Calculated properties

| Formula | Space group | Case | Functional | Remark | Result | measured |
|---|---|---|---|---|---|---|
| Mg2Zn2TeSe3 | R3m | - | PBEsol | - | Debye temperature from elastic constants 233.9 K | - |
| SnS(010) slab | Pnma | thickness t = 6.0 Å | PBEsol | - | valence band maximum below the vacuum level 4.9 eV | SnS (Pnma): ionisation energy = 4.71 eV (single crystal, 300 K, XPS) |
| MgCd2Zn2Te5(010) slab | Imm2 | thickness t = 6.7 Å | r²SCAN | - | valence band maximum below the vacuum level 5.4 eV | - |
| ordered Mg0.2Zn0.8O | Cm | neutral vacant zinc site (site 3 of 4), periodic cell with 30 atoms | PBE | - | total magnetic moment per cell 2 Bohr magnetons; highest spin magnetic moment among all atomic sites 0.245 Bohr magnetons | - |
| cubic SrCl2 | - | lutetium at the strontium position, site fraction 1/16 | PBEsol | - | substitutional energy 3.4 eV | - |
| Au3Ag2(001) slab | Immm | thickness t = 14.3 Å | PBE | - | WF 4.0 eV | - |
| monoclinic HfO2(010) slab | P21/c | thickness t = 5.2 Å | HSE03 | - | valence band maximum below the vacuum level 4.7 eV | - |
| MoCrAl | I4mm | neutral vacant chromium site, 27-atom simulation cell, with respect to the elemental phases | PBE | doubtful | E_form 1.5 eV | - |
| HfSnO4(100) slab | Cmmm | thickness t = 10.1 Å | LDA | - | CBM depth below vacuum 6.3 eV | - |
| ordered InP0.5As0.5(11-20) slab | R3m | thickness t = 10.7 Å | r²SCAN | doubtful: it includes the strain energy of another functional's geometry | surface energy 0.6 J/m² | - |
| CoNi2Si6 | Immm | (100) surface, 5.7 Å film | r²SCAN | - | WF 5.0 eV | - |
| K(001) slab | Im-3m | thickness t = 10.4 Å | PBEsol | - | WF 2.3 eV | K (bcc, Im-3m): work function = 2.3 eV (polycrystal, photoelectric) |
| rock-salt MgSe | Fm-3m | (110) surface, 5.8 Å film | PBE | - | surface energy 0.8 J/m² | - |
| Heusler Co2MnSi(110) slab | Fm-3m | thickness t = 3.9 Å | r²SCAN | doubtful: it includes the strain energy of another functional's geometry | surface energy 2.5 J/m² | - |
| ordered Si1.5Ge0.5C(010) slab | Cc | thickness t = 10.1 Å | MS2 | doubtful: it includes the strain energy of another functional's geometry | surface energy 1.6 J/m² | - |
| α-PbF2 | Pnma | In substituting for Pb, 1 in 8 | HSE06@PBE | - | theoretical largest gap near EF 2.716 eV; theoretical gap between the highest occupied and lowest unoccupied levels 1.282 eV; total magnetic moment per cell 1 Bohr magnetons; highest spin magnetic moment among all atomic sites 0.310 Bohr magnetons | undoped PbF2 (phase not stated): band gap = 5.8 eV (300 K) |